Simulation summary

Calculations on the (11-20) surface of Ga2NAs [P3m1] (5.4 Å film) with PBE+D3(BJ) yield an ionization energy of 5.02 eV.